First-principles data

chalcopyrite AgGaS2 (space group #122), substitutional Ge impurity at the S site, 1 out of 16; DD-PBE0 (remark: doubtful); calculated widest gap near the Fermi level 0.870 eV; vs experiment: undoped AgGaS2 (I-42d): band gap 2.73 eV (direct)
Co2Ni4Cu3Pt (space group #5); PBEsol; density of states within about 0.4 eV of the Fermi level 1.176 states/eV per atom; spin polarisation near the Fermi level -49.73 %; largest spin moment on one atom 1.684 μB; energy of mixing from CoNi2Cu2 and CoNi2Pt2 in the Imm2 structure -8.223 meV/atom
Sc2MnNi2 (space group #12), neutral Mn vacancy, supercell size: 30 atoms, reference: pure elements; HSE06 (remark: doubtful: it includes the strain energy of another functional's geometry); formation energy 1.57 eV
TiWCoRu5Al4 (space group Pmm2); r²SCAN; density of states within about 0.4 eV of the Fermi level 0.338 states/eV per atom; spin polarisation near the Fermi level -8.08 %; largest spin moment on one atom 0.585 μB; energy of mixing from TiWRu6Al4 and TiWCo6Al4 in the Pmmm structure 2.396 meV/atom
VRh3 (space group Pm-3m), Sn substituting for Rh, 1 in 24; PBEsol (remark: doubtful: the average over energy may be far from the value at the Fermi level itself, and can even change the other way); density of states within about 0.4 eV of the Fermi level 0.790 states/eV per atom
Nb5Ir7 (space group #25), substitutional Ta impurity at the Nb site (site 2 of 3), doped with 20% tantalum; HISS+SOC; density of states within about 0.4 eV of the Fermi level 0.607 states/eV per atom
Pt4Si (space group #129); HSE06 (remark: doubtful); density of states within about 0.2 eV of the Fermi level 0.393 states/eV per atom
Sc4PtPd2Zn (space group #166), substitutional Ta impurity at the Sc site (14-fold site), 1 out of 16; r²SCAN+SOC (remark: doubtful: it includes the strain energy of another functional's geometry); substitution energy 1.97 eV
Sr3ScIn12 (space group P4/mmm), neutral In vacancy (site 5 of 5), 32-atom cell; PBEsol; density of states within about 0.4 eV of the Fermi level 0.533 states/eV per atom
SrAlSiH (space group #156); LDA (remark: doubtful: it includes the strain energy of another functional's geometry); formation energy -0.52 eV per atom
BaCF (space group #12); r²SCAN+rVV10 (remark: doubtful: the cell isn't fully relaxed); volume 21.1 Å³ per atom
Ca2Sn2TeSeO12 (space group #5); HSE06 (remark: doubtful: it includes the strain energy of another functional's geometry); energy of mixing from CaSnTeO6 and CaSnSeO6 in the P312 structure 2.255 meV/atom